Within optB88-vdW on rev-vdW-DF2 geometries, an ordered monolayer of the thiol C6HF5S (R-SH → RS* + H*, R = pentafluorophenyl, H* on a surface anion) on bare AlN(10-10) (3.24 molecules per nm², 2 per cell) (remark: not checked against measurements) is found to have an energy of reaction per attached molecule starting from the unfunctionalised substrate and the gas (negative if downhill) of -3.79 eV.